Formula	Space group	System	Method	Largest atomic spin magnetic moment [μ_B]
monoclinic VTiNbO6	Cm, #8	+1.5% biaxial strain in the (001) plane	r2SCAN	1.749